DFT results

We ran PBEsol on HSE06 geometries on Mg substituting for Hf paired with Sr substituting for Hf in HZO (No. 7) (polar orthorhombic phase, Hf and Zr in alternate (001) planes, charge -1, spin 1/2, about C1 symmetry, nucleus: Sr with 7 O at 2.32 to 2.49 Å, part of the defect, 3.2 Å from the atom with the most spin) (remark: this charge is never the stable one; the isotropic part lacks core polarization) and found that its ⁸⁷Sr Fermi contact constant a is -8.41 MHz and its ⁸⁷Sr anisotropic hyperfine coupling b (A∥ = a + 2b) is -3.70 MHz.